Calculated properties

| compound | case | theory | remark | stable charge with the Fermi level at the VBM of 4H-SiC [e] | stable charge with the Fermi level at the CBM of 4H-SiC [e] |
|---|---|---|---|---|---|
| substitutional B on the C site with added H near the SiO2/4H-SiC{0001} interface | 6.4 Å into the 4H-SiC from its (0001) silicon-face interface with SiO2 (interface 1) | TASK | one site in one model; shallow levels aren't counted; the passivant doesn't stay bonded at the defect | 0.00 | -2 |
| H_i near the Al2O3/4H-SiC(0001) interface | interface 2, 4H-SiC(000-1) (C face) against a-Al2O3, site 4.6 Å into the Al2O3, nearest neighbours 1 O for charge +1 and 1 O for charge -1 | HISS | one site in one model; shallow levels aren't counted; includes a wider rearrangement of the stack; involves a charge that breaks a bond of the interface's own; the H stays a proton, with its electrons on the stack's own atoms; its depth differs with its charge | 1 | -1 |